DFT results

We ran rev-vdW-DF2 on the (010) Pd2ZrSi2 surface (space group Cmc2_1) (d_slab = 22.4 Å) and found that its DOS within ~0.2 eV of E_F is 0.453 states/eV per atom.

We ran TASK on Pd2PuSi2 (space group I4/mmm) (remark: not the ground state) and found that its DOS within ~0.2 eV of E_F is 1.120 states/eV per atom, its electron spin polarization in an energy window around E_F is 46.14 % and its largest atomic spin magnetic moment is 5.238 μB.

When the (11-20) surface of Ir3Ni (space group P-6m2) (4.0 Å film) is calculated with HSE06, the DOS within ~0.2 eV of E_F is 0.905 states/eV per atom.

We ran SG4 on the (101) surface of SrNi4Sn2 (space group I4/mcm) (13.7 Å film) and found that its DOS within ~0.2 eV of E_F is 0.733 states/eV per atom.

We ran HSE06 on the (100) Al2AgTi surface (space group I-4m2) (d_slab = 9.7 Å) and found that its DOS within ~0.2 eV of E_F is 0.640 states/eV per atom.

When the (100) SnAuSb2 surface (space group Cmmm) (d_slab = 8.8 Å) is calculated with WC (remark: doubtful), the DOS within ~0.2 eV of E_F is 0.782 states/eV per atom.

When the (010) Ga2Ni2Sr surface (space group Fddd) (d_slab = 7.8 Å) is calculated with HSE06, the DOS within ~0.2 eV of E_F is 0.436 states/eV per atom.

We ran LDA on the (11-20) SnInTi4C2 surface (space group P-6m2) (d_slab = 4.7 Å) and found that its DOS within ~0.2 eV of E_F is 0.759 states/eV per atom.

We ran r2SCAN+D3(BJ)-ATM on the (110) surface of WRu2Zn (space group P4/mmm) (6.5 Å film) and found that its DOS within ~0.2 eV of E_F is 0.877 states/eV per atom.

When the (110) In2Ni2Sr surface (space group C2/m) (d_slab = 11.4 Å) is calculated with r2SCAN, the DOS within ~0.2 eV of E_F is 0.679 states/eV per atom.

We ran optB88-vdW on SrMn2C2 (space group I4/mmm) and found that its DOS within ~0.2 eV of E_F is 0.653 states/eV per atom, its electron spin polarization in an energy window around E_F is -37.51 % and its largest atomic spin magnetic moment is 1.634 μB.

When the (110) surface of MgZr3Co2 (space group P4/mmm) (4.3 Å film) is calculated with r2SCAN, the DOS within ~0.2 eV of E_F is 0.668 states/eV per atom, the electron spin polarization in an energy window around E_F is -13.70 % and the largest atomic spin magnetic moment is 0.707 μB.